Computed values

Task: estimate the r2SCAN result for hexagonal Nb3TaC2N2 (space group P-6m2).
Answer: density of states within about 0.4 eV of the Fermi level 0.369 states/eV per atom

Task: estimate the WC result for the neutral Y vacancy (V_Y) in tetragonal CoRuY2Si2 (space group P-4m2) (24-atom cell).
Answer: density of states within about 0.4 eV of the Fermi level 0.628 states/eV per atom

Task: estimate the LAK result for the neutral O vacancy (V_O) (next to 2 Ti) in orthorhombic IrTi2CaO8 (space group Cmmm) (24-atom cell).
Answer: density of states within about 0.4 eV of the Fermi level 0.413 states/eV per atom

Q: What does r2SCAN+SOC give for Ga substituting for Ge (9-fold site) in Zr5Ge3 (space group Fmmm) (1 in 12)?
A: The density of states within about 0.4 eV of the Fermi level is 0.874 states/eV per atom.